Computed values

When HfZrSiGeO8 (I-4) (+3.38% shear strain between [110] and [001]) is calculated with DFT-PBE, the mean distance to the nearest neighbour is 1.797 Å, the shortest distance from Ge to its first shell of neighbours is 1.786 Å and the longest distance from Ge to its first shell of neighbours is 1.789 Å.
When Ta3Mo2 (Fmmm) (on the lattice of W3Mo2) is calculated with DFT-PBEsol, the mean distance to the nearest neighbour is 2.677 Å and the mean distance from the Ta site to its 8 nearest neighbours is 2.746 Å.
When a sheet of BiInSb2Te6 (+1.2% biaxial strain in its plane) is calculated with DFT-PBEsol, the mean distance to the nearest neighbour is 2.985 Å, the height between the outermost atoms is 7.242 Å, the shortest distance from Bi to its first shell of neighbours is 2.992 Å and the longest distance from Bi to its first shell of neighbours is 3.236 Å.
When W3MoS6Se2 (Imm2) (+2% biaxial strain in the (010) plane, other dimensions held) is calculated with PBE+D3(BJ), the mean distance to the nearest neighbour is 2.439 Å, the shortest distance from S to its first shell of neighbours is 2.412 Å and the longest distance from S to its first shell of neighbours is 2.429 Å.
When a nanosheet of VSnSe4 (+1% uniaxial strain in its plane, at right angles to a shortest lattice vector, other dimensions held) is calculated with DFT-PBEsol, the mean distance to the nearest neighbour is 2.527 Å, the height between the outermost atoms is 3.101 Å, the shortest distance from Se to its first shell of neighbours is 2.478 Å and the longest distance from Se to its first shell of neighbours is 2.732 Å.
We ran DFT (r2SCAN) on a nanosheet of BaIn2Te4 and found that its mean distance to the nearest neighbour is 3.077 Å, its height between the outermost atoms is 11.24 Å, its lattice constant a is 4.439 Å and its mean distance from the In site to its 6 nearest neighbours is 3.065 Å.
We ran DFT (r2SCAN) on Re2AgIn (P4/mmm) (on the lattice of Re2AgAl) and found that its mean distance to the nearest neighbour is 2.679 Å and its mean distance from the In site to its 8 nearest neighbours is 2.753 Å.
We ran DFT-PBEsol on GaAl3O6 (R3) (+1.5% biaxial strain in the (11-20) plane, other dimensions held) and found that its mean distance to the nearest neighbour is 1.887 Å, its shortest distance from Al to its first shell of neighbours is 1.876 Å and its longest distance from Al to its first shell of neighbours is 2.017 Å.
When MgZn3O4 (Pm) (+1.5% shear strain between [100] and [001]) is calculated with DFT-PBE, the mean distance to the nearest neighbour is 1.993 Å, the shortest distance from O to its first shell of neighbours is 1.979 Å and the longest distance from O to its first shell of neighbours is 2.018 Å.
We ran DFT-PBE on cubic trisilicon tetranitride (+1.8% shear strain between [001] and [110]) and found that its mean distance to the nearest neighbour is 1.814 Å, its shortest distance from N to its first shell of neighbours is 1.775 Å and its longest distance from N to its first shell of neighbours is 1.893 Å.
We ran DFT (LDA) on rhombohedral lanthanum aluminium oxide (+3% biaxial strain in the (11-20) plane, other dimensions held) and found that its mean distance to the nearest neighbour is 2.033 Å, its shortest distance from Al to its first shell of neighbours is 1.913 Å and its longest distance from Al to its first shell of neighbours is 1.932 Å.
We ran DFT-PBE on Zn2Si2S3Te3 (C2/m) (+4.5% shear strain between [001] and [010]) and found that its mean distance to the nearest neighbour is 2.427 Å, its shortest distance from S to its first shell of neighbours is 2.203 Å and its longest distance from S to its first shell of neighbours is 2.722 Å.
When a nanosheet of VReTe4 is calculated with DFT (r2SCAN), the mean distance to the nearest neighbour is 2.681 Å, the height between the outermost atoms is 3.517 Å, the lattice constant a is 3.533 Å, the lattice constant b is 6.153 Å and the mean distance from the Te site to its 3 nearest neighbours is 2.687 Å.
When a nanosheet of bismuth sulphide (+2% biaxial strain in its plane) is calculated with DFT (r2SCAN), the mean distance to the nearest neighbour is 2.798 Å, the height between the outermost atoms is 6.455 Å, the shortest distance from S to its first shell of neighbours is 2.746 Å and the longest distance from S to its first shell of neighbours is 3.005 Å.
We ran DFT-PBEsol on a nanosheet of Ga4Se3S (+1% biaxial strain in its plane) and found that its mean distance to the nearest neighbour is 2.416 Å, its height between the outermost atoms is 4.831 Å, its shortest distance from S to its first shell of neighbours is 2.372 Å and its longest distance from S to its first shell of neighbours is 2.372 Å.
When CrB-type yttrium monosilicide (+2.4% biaxial strain in the (100) plane, other dimensions held) is calculated with DFT-PBE, the mean distance to the nearest neighbour is 2.773 Å, the shortest distance from Si to its first shell of neighbours is 2.558 Å and the longest distance from Si to its first shell of neighbours is 2.558 Å.
We ran DFT-PBEsol on NbTiMo2 (Fm-3m) (on the lattice of NbWMo2) and found that its mean distance to the nearest neighbour is 2.742 Å and its mean distance from the Ti site to its 8 nearest neighbours is 2.742 Å.
We ran PBE+D3(BJ) on W2MoReTe8 (Pm) (+1.6% biaxial strain in the (001) plane, other dimensions held) and found that its mean distance to the nearest neighbour is 2.728 Å, its shortest distance from W to its first shell of neighbours is 2.677 Å and its longest distance from W to its first shell of neighbours is 2.941 Å.
We ran DFT-PBEsol on sinoite (disilicon dinitride oxide) (+2.4% biaxial strain in the (001) plane, other dimensions held) and found that its mean distance to the nearest neighbour is 1.686 Å, its shortest distance from Si to its first shell of neighbours is 1.651 Å and its longest distance from Si to its first shell of neighbours is 1.758 Å.
We ran DFT-PBEsol on ZrSiN2O (Cc) (on the lattice of GeSiN2O) and found that its mean distance to the nearest neighbour is 1.703 Å and its mean distance from the Zr site to its 4 nearest neighbours is 2.048 Å.
We ran DFT (r2SCAN) on Ir3Ge7 (Im-3m) (+1% uniaxial strain along [001], other dimensions held) and found that its mean distance to the nearest neighbour is 2.548 Å, its shortest distance from Ge to its first shell of neighbours is 2.506 Å and its longest distance from Ge to its first shell of neighbours is 2.606 Å.
We ran DFT-PBE on a nanosheet of SnSSe and found that its mean distance to the nearest neighbour is 2.646 Å, its height between the outermost atoms is 3.327 Å, its lattice constant a is 3.786 Å, its lattice constant b is 19.63 Å and its mean distance from the Sn site to its 6 nearest neighbours is 2.672 Å.
We ran DFT-PBEsol on a nanosheet of Re3S4Se2 and found that its mean distance to the nearest neighbour is 2.396 Å, its height between the outermost atoms is 3.446 Å, its lattice constant a is 3.096 Å, its lattice constant b is 16.88 Å and its mean distance from the Re site to its 6 nearest neighbours is 2.438 Å.
We ran PBE+D3(BJ) on W4S5Te3 (P3m1) (+2% uniaxial strain along [1-100], other dimensions held) and found that its mean distance to the nearest neighbour is 2.522 Å, its shortest distance from S to its first shell of neighbours is 2.420 Å and its longest distance from S to its first shell of neighbours is 2.454 Å.